With HSEsol, we obtain for TlBi3O4Cl2 (space group P4/mmm) a calculated band gap of 1.94 eV.
With r2SCAN meta-GGA, we obtain for Ba3Ir2O9 (space group R-3c) a formation energy of -1.91 eV per atom.
With r2SCAN meta-GGA, we obtain for Hf2Sn (space group I4/mcm) a shear modulus of 68 GPa and a Young's modulus of 172 GPa.
Calculations on Ta5Rh (space group C2/m) with r2SCAN meta-GGA yield a formation energy of -0.25 eV per atom.
Calculations on SrPd4Bi2 (space group P42/mnm) with r2SCAN meta-GGA yield a magnetic moment of 0.00 μB per atom.
With r2SCAN meta-GGA, we obtain for UAu4 (space group I4/m) a volume of 20.2 Å³ per atom.
Calculations on Al2TeSe (space group P-6m2) with HSE06 hybrid DFT yield a calculated least direct gap of 1.96 eV and a calculated band gap with spin-orbit coupling of 1.46 eV.
With r2SCAN meta-GGA, we obtain for Ba3Ge5 (space group Cmcm) a formation energy of -0.64 eV per atom.
With r2SCAN meta-GGA, we obtain for the Ti2ZnIn(100) surface (space group P4/mmm) a surface energy of 1.57 J/m².
With r2SCAN meta-GGA, we obtain for La31Sc (space group Pm-3m) a volume of 37.8 Å³ per atom.
Calculations on the CdZn4O5(101) surface (space group I-4m2) with r2SCAN meta-GGA (remark: may be polar) yield a surface energy of 1.19 J/m².
Calculations on a neutral Ga vacancy in TmPt3Ga2 (space group P63/mmc) (Ga-rich) with r2SCAN meta-GGA yield a formation energy of 1.83 eV.
With a hydrogen-like model (on r2SCAN's band mass), we obtain for a H interstitial (H_i) in Cs2Mg3SnP4 (space group Cm) (remark: a hydrogen-like estimate) a defect's donor level, below the conduction-band bottom of 0.03 eV and a defect's deepest level, from the nearer band edge of 0.03 eV.
With a fit to the RPA's screening (on r2SCAN's bands), we obtain for Mg2Te3O8 (space group C2/c) an inverse range of the screening of 1.32 Å⁻¹.
Calculations on the (010) surface of Sr2V3O9 (space group Cc) with r2SCAN+U+rVV10 yield an ionization energy of 5.64 eV.
Calculations on Zn8(SO)(O2)7 (space group R3) with r2SCANh yield a magnetic moment of 0.00 μB per atom.